Computed values

crystal, space group, case, method, result
MoMgZn2, P4/mmm, -, mBEEF, density of states N(E) averaged over approximately EF ± 0.2 eV 0.475 states/eV per atom; mean Fermi velocity ⟨vF⟩ 5.467 10⁵ m/s
Rh₃PtSr₂, No. 166, -, r2SCAN+SOC, density of states N(E) averaged over approximately EF ± 0.2 eV 0.826 states/eV per atom
Ir2ZnAl, Fm-3m, -, DFT-PBEsol, density of states N(E) averaged over approximately EF ± 0.2 eV 0.255 states/eV per atom; mean Fermi velocity ⟨vF⟩ 9.389 10⁵ m/s; direction-averaged Drude plasma frequency 6.881 eV; ρ0λ averaged over transport directions 10.62 10⁻¹⁶ Ω m²
NiNb₂, No. 194, -, DFT-r2SCAN, density of states N(E) averaged over approximately EF ± 0.2 eV 1.256 states/eV per atom
Cu₃Ni, No. 65, -, DFT-HSE06, density of states N(E) averaged over approximately EF ± 0.2 eV 0.302 states/eV per atom; mean Fermi velocity ⟨vF⟩ 7.837 10⁵ m/s
SnCdO₂, No. 122, -, DFT-PBEsol, density of states N(E) averaged over approximately EF ± 0.2 eV 0.187 states/eV per atom
InAuNi, No. 74, +3% uniaxial strain parallel to [010], HISS+SOC, density of states N(E) averaged over approximately EF ± 0.2 eV 0.312 states/eV per atom; strain energy 3.668 meV atom⁻¹; uniaxial stress σ (positive in tension) 2.321 GPa
In₂PdLaSi, No. 44, -, HISS, density of states N(E) averaged over approximately EF ± 0.2 eV 0.186 states/eV per atom
AlGa₂BSb₄, No. 156, (0001)-plane biaxial strain: +2%, BLYP, density of states N(E) averaged over approximately EF ± 0.2 eV 0.068 states/eV per atom; strain energy 7.164 meV atom⁻¹; mean in-plane normal stress in the tension-positive convention 1.903 GPa
AuV, No. 129, lattice fixed to that of TiAu, DFT-PBEsol, density of states N(E) averaged over approximately EF ± 0.2 eV 1.088 states/eV per atom; degree of spin polarisation around EF 13.59 %; maximum local spin moment 0.574 μB; direction-averaged Drude plasma frequency 3.833 eV; intraband plasma frequency ωp (E ∥ ab) 4.147 eV; intraband plasma frequency ωp (E ∥ c) 3.109 eV
InZrSc₂, No. 123, -, optB88-vdW, density of states N(E) averaged over approximately EF ± 0.2 eV 0.982 states/eV per atom; mean Fermi velocity ⟨vF⟩ 2.779 10⁵ m/s
ZrTi2B6, R-3m, on the lattice of Ti2GaB6, DFT-r2SCAN, density of states N(E) averaged over approximately EF ± 0.2 eV 0.126 states/eV per atom
Al₄AuRu₃, No. 47, -, HSEsol, density of states N(E) averaged over approximately EF ± 0.2 eV 0.156 states/eV per atom
epsilon-dititanium nitride, No. 136, -0.75% uniaxial strain parallel to [110], r2SCAN-L, density of states N(E) averaged over approximately EF ± 0.2 eV 0.488 states/eV per atom; strain energy 0.905 meV atom⁻¹; uniaxial stress σ (positive in tension) -2.840 GPa
LaRh2Zn3, P6/mmm, +1% uniaxial strain along [1-100], vdW-DF3-opt1, density of states N(E) averaged over approximately EF ± 0.2 eV 0.490 states/eV per atom
Ni₂TiZrGe₄, No. 99, at 15 GPa, DFT-HSE06, density of states N(E) averaged over approximately EF ± 0.2 eV 0.425 states/eV per atom